DFT results

SiMe2Cl2 adsorbed on Si(100)-(2×1), with one Cl on each dimer atom, 0.85 intact molecules per nm² / r2SCAN+rVV10 / deformation energy of the surface 0.00 eV / adsorbate preparation energy 0.00 eV / interaction energy between the deformed adsorbate and the deformed surface -0.30 eV / adsorption energy contribution from nonlocal vdW correlation -0.22 eV
Zr(NMe2)4 adsorbed on hydroxylated α-Al2O3(0001), with 15.3 bridging OH per nm², coverage 0.73 per nm², intact / r2SCAN+rVV10 / deformation energy of the surface 0.45 eV / adsorbate preparation energy 0.98 eV / interaction energy between the deformed adsorbate and the deformed surface -2.93 eV / adsorption energy contribution from nonlocal vdW correlation -0.91 eV
(2,4-dimethylpentadienyl)(ethylcyclopentadienyl)ruthenium adsorbed on dried amorphous SiO2, with strained, exposed Si and 1.4 free OH per nm², coverage 0.69 per nm², intact / r2SCAN+rVV10 (remark: one small patch, and a learned potential made the glass; the surface is metastable, as it has a lower form) / deformation energy of the surface 1.52 eV / adsorbate preparation energy 1.26 eV / interaction energy between the deformed adsorbate and the deformed surface -3.87 eV / adsorption energy contribution from nonlocal vdW correlation -0.55 eV
O2 adsorbed on hydroxylated monoclinic HfO2(-111), with 2.3 terminal OH, 2.3 bridging OH and 2.3 H2O per nm², coverage 0.76 per nm², intact / r2SCAN+rVV10 / deformation energy of the surface 0.01 eV / adsorbate preparation energy 0.00 eV / interaction energy between the deformed adsorbate and the deformed surface -0.25 eV / adsorption energy contribution from nonlocal vdW correlation -0.13 eV / ZPE change on adsorption 0.02 eV / highest normal-mode wavenumber of the adsorbate in the harmonic approximation 1610 cm^-1